Calculations on the La₅P₄Sb(100) surface (space group #12) (t_film = 12.4 Å) with PET-OMAD-S (machine-learned potential) yield a surface energy γ of 1.09 J m⁻².
Calculations on the Ag₃Sn(0001) surface (space group #194) (t_film = 7.1 Å) with DFT-LDA (remark: doubtful: it includes the strain energy of another functional's geometry) yield a surface energy γ of 0.97 J m⁻².
Calculations on the LaCu₂InO₄(112̄0) surface (space group #164) (t_film = 7.2 Å) with r2SCAN meta-GGA yield a surface energy γ of 0.62 J m⁻².
Calculations on the Ru₃CoAl₄(100) surface (space group #139) (t_film = 4.2 Å) with r2SCAN+rVV10 yield a surface energy γ of 2.65 J m⁻².
Calculations on the Y₅TeSe₅(010) surface (space group #12) (t_film = 8.6 Å) with DFT-LDA (remark: doubtful: it includes the strain energy of another functional's geometry) yield a surface energy γ of 0.57 J m⁻².
Calculations on the (111) surface of Y6Al2C (space group Fm-3m) (5.5 Å film) with r2SCAN+SOC (remark: doubtful: it includes the strain energy of another functional's geometry) yield a surface energy γ of 1.08 J m⁻².
Calculations on the (11-20) surface of LaAuAs (space group P3m1) (8.8 Å film) with HISS (remark: doubtful: it includes the strain energy of another functional's geometry) yield a surface energy γ of 0.89 J m⁻².
Calculations on the Sc₄InGeC₂(112̄0) surface (space group #187) (t_film = 6.6 Å) with DFT (PBEsol) yield a surface energy γ of 1.48 J m⁻².
Calculations on the Nb₂Ni₇(001) surface (space group #12) (t_film = 17.6 Å) with r2SCAN meta-GGA yield a surface energy γ of 2.59 J m⁻².
With HSE06 hybrid DFT, we obtain for the WMoGe₄(110) surface (space group #123) (t_film = 9.3 Å) (remark: doubtful: it includes the strain energy of another functional's geometry) a surface energy γ of 2.05 J m⁻².
With DFT (PBEsol), we obtain for the VNbO₄(110) surface (space group #12) (t_film = 3.7 Å) a surface energy γ of 0.65 J m⁻².
Calculations on the BaPdSiGe₂(100) surface (space group #107) (t_film = 4.5 Å) with MACE-MPA-0 (machine-learned potential) yield a surface energy γ of 0.59 J m⁻².
Calculations on the InGa₄Al(010) surface (space group #12) (t_film = 9.6 Å) with r2SCAN meta-GGA (remark: doubtful: it includes the strain energy of another functional's geometry) yield a surface energy γ of 0.48 J m⁻².
With PET-OMat-S (machine-learned potential), we obtain for the (10-10) surface of AuAg5 (space group P-62m) (17.1 Å film) a surface energy γ of 0.83 J m⁻².
Calculations on the TiVSn(001) surface (space group #139) (t_film = 21.4 Å) with r2SCAN meta-GGA yield a surface energy γ of 0.93 J m⁻².
Calculations on the (110) surface of FeZn (space group P4/mmm) (8.9 Å film) with DFT (PBEsol) yield a surface energy γ of 1.91 J m⁻².
Calculations on the RbNaTlBi(112̄0) surface (space group #160) (t_film = 5.3 Å) with MACE-MPA-0 (machine-learned potential) yield a surface energy γ of 0.21 J m⁻².
Calculations on the Zr₄RuRh(110) surface (space group #123) (t_film = 9.3 Å) with rMS-RPBEl (remark: doubtful: it includes the strain energy of another functional's geometry) yield a surface energy γ of 1.70 J m⁻².
Calculations on the Mg₃PtAl₃Ge₂(101̄0) surface (space group #189) (t_film = 5.8 Å) with PET-OMAD-S (machine-learned potential) yield a surface energy γ of 1.03 J m⁻².
Calculations on the (10-10) surface of CsMgBr3 (space group P63/mmc) (6.5 Å film) with r2SCAN meta-GGA yield a surface energy γ of 0.11 J m⁻².
With DFT (PBEsol), we obtain for the (110) surface of GeTe (space group P4/m) (13.8 Å film) a surface energy γ of 0.23 J m⁻².
With EAM (force field), we obtain for the (001) surface of MoPt6Ni5 (space group Immm) (17.1 Å film) a surface energy γ of 2.35 J m⁻².
Calculations on the ScGeO(100) surface (space group #129) (t_film = 5.5 Å) with mBEEF (remark: doubtful: it includes the strain energy of another functional's geometry) yield a surface energy γ of 1.11 J m⁻².
With DFT-LDA, we obtain for the α-cristobalite BeF₂(001) surface (space group #92) (t_film = 5.0 Å) (remark: doubtful: it includes the strain energy of another functional's geometry) a surface energy γ of 0.87 J m⁻².
With r2SCAN meta-GGA, we obtain for the (10-10) surface of Mg3La3Ir2Au (space group P-62m) (6.5 Å film) a surface energy γ of 0.98 J m⁻².
With DFT (PBEsol), we obtain for the tetragonal double perovskite Sr₂ZnWO₆(100) surface (t_film = 8.3 Å) a surface energy γ of 1.15 J m⁻².
With optPBE-vdW, we obtain for the (10-10) surface of NpIrSn (space group P-62m) (12.6 Å film) (remark: doubtful: it includes the strain energy of another functional's geometry) a surface energy γ of 1.36 J m⁻².
With DFT (PBEsol), we obtain for the (100) surface of BaZrWN4 (space group P21/m) (10.9 Å film) a surface energy γ of 0.98 J m⁻².
Calculations on the (11-20) surface of Ga2Al2NP3 (space group R3m) (9.2 Å film) with DFT-LDA (remark: doubtful: it includes the strain energy of another functional's geometry) yield a surface energy γ of 0.64 J m⁻².
With HSE06 hybrid DFT, we obtain for the (100) surface of Co2PdNi (space group I-4m2) (7.3 Å film) (remark: doubtful: it includes the strain energy of another functional's geometry) a surface energy γ of 1.38 J m⁻².
Calculations on the (311) surface of Ti3Sb (space group Pm-3m) (12.4 Å film) with DFT (PBEsol) yield a surface energy γ of 1.73 J m⁻².
With PET-OMat-S (machine-learned potential), we obtain for the TbTlSe₂(112̄0) surface (space group #166) (t_film = 6.2 Å) a surface energy γ of 0.61 J m⁻².